Simulation summary

We ran PBEsol on CuRu<sub>2</sub>Ta [Fm-3m] and found that its bulk modulus is 258 GPa.
We ran PBEsol on MgP<sub>4</sub> (magnesium tetraphosphide) [P2<sub>1</sub>/c] and found that its bulk modulus is 62 GPa.
We ran MACE-MPA-0 (machine-learned potential) on GaTaO4 [F-43m] and found that its bulk modulus is 80 GPa.
When IrCsSe<sub>2</sub> [P6<sub>3</sub>/mmc] is calculated with optB88-vdW, the bulk modulus is 59 GPa.
When Al<sub>5</sub>Rh<sub>4</sub>Nb [P4/mmm] is calculated with PBEsol, the bulk modulus is 196 GPa.
When Bi<sub>4</sub>Ba<sub>3</sub>O<sub>9</sub> [R32] is calculated with MACE-MPA-0 (machine-learned potential), the bulk modulus is 29 GPa.
We ran PET-OMat-S (machine-learned potential) on RuPtNi2Ge2 [P4mm] and found that its bulk modulus is 191 GPa.
We ran MACE-MPA-0 (machine-learned potential) on Al<sub>3</sub>AuSc<sub>2</sub> [Pmm2] and found that its bulk modulus is 88 GPa.